DFT results

[ωB97M-V//ωB97X-D3(BJ)] gas-phase dissociative ionization e⁻ + Ir(C5Me5)(CO) → Ir(C5Me5) + CO⁺ + 2 e⁻ (remark: not checked against measurements; a ground state's spin is unsure): thermodynamic threshold (T = 0 K) = 17.00 eV
[r²SCAN-D4//ωB97X-D3(BJ)] gas-phase dissociative ionization e⁻ + Mo(EtCp)2H2 → Mo(EtCp)2H⁺ + H + 2 e⁻ (remark: not checked against measurements; a ground state's spin is unsure): thermodynamic threshold (T = 0 K) = 8.54 eV
[PBE0-D3(BJ)//ωB97X-D3(BJ)] gas-phase dissociative ionization e⁻ + SnMe(NMe2) → Sn(NMe2)⁺ + CH3 + 2 e⁻ (remark: not checked against measurements): thermodynamic threshold (T = 0 K) = 8.73 eV
[r²SCAN-D4//ωB97X-D3(BJ)] gas-phase ion-pair formation e⁻ + GeMe3(NMe2) → GeMe3⁺ + NMe2⁻ + e⁻ (remark: not checked against measurements): thermodynamic threshold (T = 0 K) = 8.90 eV
[CCSD(T)//ωB97X-D3(BJ)] the gas-phase dissociative ionization e⁻ + CrOF → CrF + O⁺ + 2 e⁻ (remark: not checked against measurements; a large triples correction): thermodynamic threshold (T = 0 K) = 18.88 eV
[PBE0-D3(BJ)//ωB97X-D3(BJ)] F⁻ production by DEA to gas-phase GaHF2 with GaHF as the neutral fragment (remark: not checked against measurements): thermodynamic threshold (T = 0 K) = 2.05 eV
[r²SCAN-D4//ωB97X-D3(BJ)] gas-phase ion-pair formation e⁻ + HN3 → N2H⁻ (as loosely held pieces) + N⁺ + e⁻, parent molecule: hydrazoic acid (remark: not checked against measurements): thermodynamic threshold (T = 0 K) = 18.57 eV
[ωB97M-V//ωB97X-D3(BJ)] polar dissociation of an isolated TaCl2(OH) molecule to TaCl2⁺ and OH⁻ by electron impact (remark: not checked against measurements; a ground state's spin is unsure; spin-contaminated): thermodynamic threshold (T = 0 K) = 11.57 eV
[ωB97M-V//ωB97X-D3(BJ)] gas-phase dissociative electron attachment e⁻ + MeCH=NH → HCNH⁻ + CH3, parent molecule: ethanimine (remark: not checked against measurements): thermodynamic threshold (T = 0 K) = 3.42 eV
[r²SCAN-D4//ωB97X-D3(BJ)] the gas-phase dissociative electron attachment e⁻ + SiH3OO → SiH3O + O⁻, parent molecule: silylperoxyl radical (remark: not checked against measurements): thermodynamic threshold (T = 0 K) = 1.22 eV
[B2GP-PLYP-D3(BJ)//ωB97X-D3(BJ)] gas-phase dissociative ionization e⁻ + SiH(NHtBu) → Si(NHtBu)⁺ + H + 2 e⁻ (remark: not checked against measurements): thermodynamic threshold (T = 0 K) = 9.33 eV
[CCSD(T)//ωB97X-D3(BJ)] dissociative electron capture by gaseous SnH(NH2) to form the SnH⁻ anion and neutral NH2 (remark: not checked against measurements): thermodynamic threshold (T = 0 K) = 2.02 eV